DFT results

Crystal; Symmetry; Functional; Volume per atom [A^3/atom]
BaSrIn4O8; Pm; MACE-MPA-0 (machine-learned potential); 15.8
In3Al3P5Sb; P3m1; DFT (r2SCAN); 24.4
magnesium mercury sulfide MgHg3S4; P-43m; PET-MAD-S 1.6 (machine-learned potential); 25.3
MgSbS; Pmn2_1; MACE-MPA-0 (machine-learned potential); 23.2